{"compound": "SrMg3TiN4", "space_group": "Cm", "system": "at T = 300 K", "method": "r2SCAN meta-GGA", "lattice thermal conductivity within one 100 nm grain (a) [W/(m K)]": 4.5, "lattice thermal conductivity within one 100 nm grain (b) [W/(m K)]": 9.2, "lattice thermal conductivity within one 100 nm grain (c) [W/(m K)]": 4.2}